Formula, System, Method, Remark, Result
hydroxylated α-Al2O3(0001) termination with 15.3 μ-OH/nm², "Al atom (in C4H13AlNO; bonded to H, O and N, and to 3 O of the surface) of the adsorbed product of the step O-AlH2(NEtMe2)* + H2O → O-AlH(OH)(NEtMe2)* + H2 (earlier: AlH3(NEtMe2) binds at O-H and loses H as H2), at a coverage of 0.73/nm²", HSE06 ΔSCF on r2SCAN+rVV10 geometries, not checked against measurements; the product may have lower forms, core-level Al 2p3/2 binding-energy shift (relative to Al bonded to 3 H and N in gaseous AlH3(NEtMe2)) -1.05 eV
AlN(0001) with NH3 adsorbed on a quarter of the first-layer Al atoms and NH2 on all the others, "surface Al atom (bonded to 3 N, and to O of the adsorbate; 1.9 Å below the adsorbate-free surface's top heavy atom) beside reacted CO2 (turned into CH2NO2 (with NH2 from the slab, on Al)), at a coverage of 1.00/nm²", r2SCAN ΔSCF on r2SCAN+rVV10 geometries, "its lab check passed, but had no case like this; the slab has an unscreened polarization field; the slab's own field lowers the top's lines by roughly 0.55 eV against the substrate's; other products may be lower", core-level Al 2p3/2 binding-energy shift (relative to the substrate's own line) 0.20 eV; initial-state part of the Al 2p3/2 shift (relative to the substrate's own line) -0.01 eV
"ZrO2(-111) (monoclinic, hydroxylated, bridging OH at 4.5 nm⁻²)", "Al atom (bonded to 3 Cl, and to 2 O of the surface) of intact adsorbed AlCl3, at a coverage of 0.75/nm²", r2SCAN ΔSCF on r2SCAN+rVV10 geometries, not checked against measurements; a bond of the surface opens, core-level Al 2p3/2 binding-energy shift (relative to Al bonded to 3 Cl in gaseous AlCl3) -3.35 eV; initial-state part of the Al 2p3/2 shift (relative to Al bonded to 3 Cl in gaseous AlCl3) -1.98 eV; final-state (screening) part of the Al 2p3/2 shift (relative to Al bonded to 3 Cl in gaseous AlCl3) -1.37 eV